When the Al–N complex (Al_In–N_O) in cubic indium(III) oxide (charge 0, spin 1/2, on the In site with 6 O at a mean 2.18 Å, about C1 symmetry, nucleus: Al with 5 O at 1.96 to 2.02 Å and 1 N at 2.01 Å, part of the defect, 2.01 Å from the atom with the most spin) is calculated with HSE06, the aluminum-27 nuclear quadrupole coupling eQV_zz/h is -5.95 MHz, the η_EFG is 0.68, the net spin within the atom's Voronoi cell is -0.006 electrons, the spin-up minus spin-down s occupation in the atom's PAW sphere is -0.003 electrons, the p-projected spin magnetization within the atom's PAW sphere is -0.004 electrons and the d-orbital spin population in the atom's PAW sphere is -0.001 electrons. When V_Si near the interface of Hf0.5Zr0.5O2-capped SiO2 on Si(001) (SiO2/Si(001) interface 1 at the upper face of the Si, 1.7 Å deep in Si, site with Si coordination number 4) is calculated with TASK (remark: one site in one model; a metastable level in HSE06; a nearby site is lower; a lower state of another sort isn't counted; includes a wider rearrangement of the stack; not converged with the cell's size; the same calculation in HSE06 missed its lab check), the trap energy ET − EV for the -1/-2 transition, referenced to the Si valence band is 0.92 eV. We ran LAK on r²SCAN geometries on an O atom (bonded to 2 In and 1 Ga; 3.02 Å from the defect) at an O vacancy (charge +2; the missing O was bonded to 3 In; nearest metals In at 2.3 Å, In at 2.6 Å, Ga at 2.9 Å, In at 3.3 Å and Ga at 3.4 Å) in amorphous In-Ga oxide (In:Ga = 2:1) (remark: such values missed their lab check; a learned potential made the glass) and found that its ¹⁷O C_Q is 4.04 MHz. We ran ωB97X-D3(BJ) on the transition state for the gas-phase ligand-exchange reaction AlH2(C2H5) + SiH4 → AlH3 + SiH3CH2CH3 (on the singlet potential energy surface) and found that its r(Si–C) for the bond being formed is 2.26 angstrom and its MBO of the forming Si–C bond is 0.52. When an adlayer of N(CH3)2 on Al-terminated D023-ZrAl3(110) (1.47 nm² cell) is calculated with RPBE//rev-vdW-DF2 (remark: not checked against measurements), the adlayer energy of formation normalized per adsorbate, 0.7 adsorbates per nm², reference gases CH4, NH3 and H2 is 1.29 eV, the adlayer energy of formation normalized per adsorbate, 1.4 adsorbates per nm², reference gases CH4, NH3 and H2 is 1.30 eV, the adlayer energy of formation normalized per adsorbate, 2.0 adsorbates per nm², reference gases CH4, NH3 and H2 is 1.30 eV, the adlayer energy of formation normalized per adsorbate, 2.7 adsorbates per nm², reference gases CH4, NH3 and H2 is 1.57 eV, the adlayer energy of formation normalized per adsorbate, 3.4 adsorbates per nm², reference gases CH4, NH3 and H2 is 1.74 eV and the adlayer energy of formation normalized per adsorbate, 4.1 adsorbates per nm², reference gases CH4, NH3 and H2 is 1.87 eV. We ran PBE0-D3(BJ) on r²SCAN+rVV10 geometries on the reaction Si-O + CH3OH → Si-OCH3 + H-O of one molecule with one Si-O bond in OSG (SiCOH) with one methyl group per Si atom (modeled as Si22C22O33H66) (site selected as typical, Si–O distance 1.63 Å, first shell of 3 O and 1 C for the attacked Si and 2 Si for the leaving O, Si–O–Si = 130°) (remark: the glass is a bond-switching model) and found that its computed Eg (Γ point, unreacted cell without the molecule) is 7.65 eV, its computed Eg (supercell, Γ, pre-reaction complex) is 7.29 eV, its computed transition-state band gap at Γ is 7.59 eV and its computed Eg (supercell, Γ, product state) is 7.66 eV. We ran HSE06-D3(BJ)//r²SCAN+rVV10 with a ωB97M-V cluster correction on the etch step (*Ge)(*GeF)GeF2 + F(g) → (*Ge)GeF3 + *GeF• (F• breaking the Ge-Ge chain bond; once the site has reacted with 1 F2) on mono-F-terminated Ge(110), one F per top-layer Ge (1.36 nm² surface cell) (remark: not checked against measurements) and found that its reaction energy ΔEr from the isolated reactants to the product is -3.22 eV. We ran PBEsol on r²SCAN geometries on Al impurity in palladium silicide (#189) (element-rich limits at μi = μi(pure element) or where a vacancy formation energy reaches zero, other compounds neglected) (remark: not checked against measurements; this route is in doubt) and found that its activation energy for interstitial diffusion at equilibrium under Pd-rich conditions, referenced to the most stable site is 5.40 eV and its activation energy for interstitial diffusion at equilibrium under Si-rich conditions, referenced to the most stable site is 3.60 eV. When solid Rh(C8H13O3)3 (C8H13O3 has SMILES CC([O-])=CC(=O)OC(C)(C)C) (molecular crystal, sp. gr. P21/c, Z(primitive) = 4, assumed isotypic with the Fe analogue) is calculated with rev-vdW-DF2, the D_calc is 1.456 g/cm^3 and the unique-axis cell parameter is 16.078 angstrom. When the reaction Al(CH3)3* → Al(CH3)2* + CH3* on Al-terminated θ-CuAl2(001) precovered with 2.2 Me-amd per nm² (1.83 nm² cell, Me-amd: N,N'-dimethylacetamidinate) is calculated with RPBE//rev-vdW-DF2 (remark: this method puts whole depositions too far uphill; the layer has a lower arrangement that the search missed), the energy change of the surface reaction, each species adsorbed on its own is -0.34 eV. We ran r²SCAN+rVV10 on HCl-adsorbed anatase TiO2(001) (3.1 HCl/nm², initially bare) (1.28 nm² surface cell) (remark: a rebuilt layer, which a real surface needn't reach; from a provisional projection; the starting surface has a lower form) and found that its Cl-Ti ICOHP (avg.), added Cl attached to 1 Ti is -3.95 eV and its mean Cl-Ti bond order (ICOBI) for added Cl bonded to 1 Ti is 0.77. We ran unimolecular rate theory on r²SCAN-D4//PBE0-D3(BJ) on gaseous Sc(Me-amd)3 (10 Pa in 100 Pa of N2, Me-amd: N,N'-dimethylacetamidinate) (remark: the same calculation in ωB97M-V missed its lab check on main-group rates) and found that its upper bound on the total one-step unimolecular decomposition rate constant, as log10(k/s⁻¹), at 100 °C is -18.3, its upper bound on the total one-step unimolecular decomposition rate constant, as log10(k/s⁻¹), at 200 °C is -10.8, its upper bound on the total one-step unimolecular decomposition rate constant, as log10(k/s⁻¹), at 300 °C is -5.7 and its upper bound on the total one-step unimolecular decomposition rate constant, as log10(k/s⁻¹), at 400 °C is -2.0.